DFT results

| Crystal | Symmetry | Case | Method | Remark | Result | lab value |
|---|---|---|---|---|---|---|
| titanium monohydride (TiH) | Fm-3m, cubic | neutral vacancy on the H sublattice (V_H), 54-atom host supercell | DFT-PBEsol | - | density of electronic states g(E) within roughly 0.4 eV on either side of the Fermi level 0.873 states/eV per atom | - |
| ZnCuAsBr | R3m, rhombohedral | - | DFT (LDA) | - | density of electronic states g(E) within roughly 0.2 eV on either side of the Fermi level 0.249 states/eV per atom; average Fermi velocity 6.745 10⁵ m/s | - |
| SnPbSTe | R3m, rhombohedral | - | AM05 | doubtful: the gap is so narrow that the bands may be crossed or inverted | computed min. direct gap 0.152 eV | - |
| NbW2C2N | P3m1 | neutral W vacancy (next to 3 C and 3 N), 24-atom cell, from the pure elements | DFT-PBEsol | doubtful: it includes the strain energy of another functional's geometry | defect formation energy 5.56 eV | - |
| t-hafnium oxide | - | - | DFT (LDA) | doubtful: it includes the strain energy of another functional's geometry | E_f -3.96 eV atom⁻¹ | HfO2 (monoclinic, P21/c): formation enthalpy = -1113 kJ/mol (298 K) |
| LaZnSbO | P4/nmm | (100) surface, 6.3 Å film | DFT-r2SCAN | - | γ_surf 0.79 J m⁻² | - |
| SnPb2S2Te | I4mm, tetragonal | - | PBEsol0 | - | computed bandgap energy 1.87 eV | - |
| ordered GaTe0.25Se0.75 | P3m1, trigonal | Sb-on-Se substitution (Sb_Se) (site 6 of 6), 1/18 substitution | DFT (LDA) | doubtful | total spin magnetic moment of the cell 0.127 Bohr magnetons; maximum local spin moment 0.022 Bohr magnetons | - |
| NiFe2Mn | Pmmm, orthorhombic | - | DFT-PBE | doubtful | E_f -0.01 eV atom⁻¹ | - |
| Sn4P3 | R-3m | (10-11) surface, 10.4 Å film | PBE+D3 | - | density of electronic states g(E) within roughly 0.2 eV on either side of the Fermi level 0.372 states/eV per atom | - |
| SnNiCu2 | Cmcm, orthorhombic | - | MACE-MPA-0 (machine-learned potential) | without LO-TO splitting | highest-frequency Γ mode without LO–TO splitting 206 cm^-1 | - |
| nickel carbonate (NiCO3) | R-3c, rhombohedral | Zn-on-Ni substitution (Zn_Ni), 1/8 substitution | DFT-r2SCAN | - | unit-cell parameter a 4.605 Å; length of lattice vector c 14.66 Å; mean dopant–neighbour distance over the 6 closest atoms 2.096 Å; volumetric strain based on volume per atom 0.709 % | - |
| body-centered cubic tantalum | - | (1 1 0) surface, 9.4-Å-thick slab | EAM (force field) | - | γ_surf 1.97 J m⁻² | Ta (bcc, Im-3m): mean surface energy = 2.8 J/m² |
| C14 Laves phase KAu2 | P63/mmc | - | DFT-r2SCAN | - | density of electronic states g(E) within roughly 0.4 eV on either side of the Fermi level 0.241 states/eV per atom | - |
| rock-salt RbH | Fm-3m | K substituting for Rb, 1 in 27 | DFT-r2SCAN | - | unit-cell parameter a 5.991 Å; mean dopant–neighbour distance over the 6 closest atoms 2.924 Å; volumetric strain based on volume per atom -0.570 % | - |
| ReCaH9 | P6_3/mmc, hexagonal | - | DFT-PBE | - | E_f -0.21 eV atom⁻¹ | - |